Task: estimate the r2SCAN meta-GGA result for vanadium at the Al position in InAl3As4 [No. 215] (atomically ordered alloy).
Answer: Bader charge of the V atom in charge state +1 1.29 e, Bader charge of the V atom in charge state 0 1.25 e and Bader charge of the V atom in charge state -1 1.11 e